Calculated properties

In3As2Sb (100) (I-4m2, #119), 6.6 Å slab by DFT (r2SCAN) => ionization energy 4.9 eV
rock salt yttrium arsenide (Fm-3m, #225), neutral interstitial Li atom (Li(i)), Y-rich limit, 32-atom supercell by AM05 (remark: doubtful: it includes the strain energy of another functional's geometry) => E_form 0.4 eV
Ga6AsSb5 (Pm, #6), neutral Ga vacancy (V(Ga)) (site 2 of 6), vs. pure elements, 24 atoms/cell by DFT (PBEsol) => E_form 2.0 eV
ordered W0.5Mo0.5O3 (Pmn21, #31), freestanding sheet, 1 layer thick by r2SCAN+rVV10 => formation energy -2.1 eV per atom
ordered In0.5Al0.5Sb (P-4m2, #115), neutral Al on the Sb site (Al(Sb)), vs. pure elements, 32 atoms/cell by DFT (r2SCAN) => E_form 2.4 eV
SnGe5Si2 (P3m1), Sb substituting for Sn, 1 in 4 by PET-OMat-S (machine-learned potential) => substitution energy 0.3 eV
CSi3 (11-20) (P3m1, #156), 5.1 Å slab by PBE+D3(BJ) => electronic density of states near the Fermi level (within about 0.2 eV) 0.478 states/eV per atom
TlVO3 (thallium metavanadate) (Pbcm, #57), (010) facet, 21.9 Å slab by DFT (r2SCAN) => surface energy 0.2 J m-2
CeZr3O8 (Pm-3m) by SevenNet-l3i5 (machine-learned potential) => isotropic shear modulus μ (Hill approximation) 88.97 GPa, polycrystalline Young's modulus (Hill) 234.3 GPa, maximum phonon frequency at Γ (simulation cell) 642.7 cm-1, Poisson's ratio νH in the Hill approximation 0.317, aggregate compressional wave velocity VP 7.255 km/s, aggregate shear-wave velocity VS 3.759 km/s
PdNb2S6 (C2/m, #12), freestanding sheet, 1 layer thick by vdW-DF-cx => vacuum work function 5.7 eV
SrZrB4C4 (P4/m, #83), Sr-site Ba (Ba(Sr)), 1 out of 4 by SevenNet-l3i5 (machine-learned potential) => substitution energy 1.1 eV
Zn2SSe (P3m1) by DFT (LDA) (remark: doubtful: it includes the strain energy of another functional's geometry) => formation energy -0.8 eV per atom
ordered In0.4Al0.6P0.8As0.2 (R3m, #160), In-site Sn (Sn(In)) (next to 4 P), 1 out of 8 by DFT (PBE) (remark: doubtful: it includes the strain energy of another functional's geometry) => substitution energy 1.2 eV
MoPt2 (001) (Immm, #71), 4.1 Å slab by r2SCAN+rVV10 (remark: doubtful: it includes the strain energy of another functional's geometry) => surface energy 2.9 J m-2
Sn2GeSSe5 (Cm, #8) by DFT (LDA) (remark: doubtful: the gap is so narrow that the bands may be inverted) => CBM effective mass 0.33 mₑ
ordered SnSe0.5S1.5 (P-3m1, #164), freestanding sheet, 1 layer thick by PBE+D3(BJ) => hole eff. mass (directional harmonic avg.) 0.479 mₑ
ordered Sn0.25Si0.75 (001) (Pmma, #51), 11.4 Å layer with hydrogen surface passivation by DFT (PBEsol) => slab thickness between the outermost non-H nuclei 9.881 Å, d_min (non-H atoms only) 2.341 Å
Mg2PCl (P3m1), neutral P vacancy, 36-atom cell, from the pure elements by MACE-MPA-0 (machine-learned potential) => E_form 3.3 eV
Ti2TaW3 (11-20) (P3m1, #156), 9.0 Å slab by DFT (PBEsol) => surface energy 2.7 J m-2
WS2 (tungsten disulfide), W-site vanadium in a sheet, 14.3% V substitution by DFT (LDA) (remark: doubtful) => total magnetic moment per cell 0.333 Bohr magnetons, highest spin magnetic moment among all atomic sites 0.121 Bohr magnetons
MgCdZnO3 (Cm, #8), neutral interstitial H atom (H(i)), vs. pure elements, 36 atoms/cell by DFT (r2SCAN) => E_form 0.9 eV
GaAl2P2As (Cm, #8) by MACE-MPA-0 (machine-learned potential) => isotropic shear modulus μ (Hill approximation) 41.52 GPa, polycrystalline Young's modulus (Hill) 107.6 GPa, Poisson's ratio νH in the Hill approximation 0.295, Vickers hardness HV from an empirical formula 6.269 GPa, aggregate compressional wave velocity VP 6.541 km/s, aggregate shear-wave velocity VS 3.525 km/s
PtTe2 (platinum ditelluride) (P-3m1, #164), neutral Te on the Pt site (Te(Pt)), Pt-rich limit, 27-atom supercell by PET-OMat-S (machine-learned potential) => E_form 2.6 eV
HgZnO2 (Cmmm), (110) surface, 12.2 Å film by DFT (PBE) => vacuum work function 5.7 eV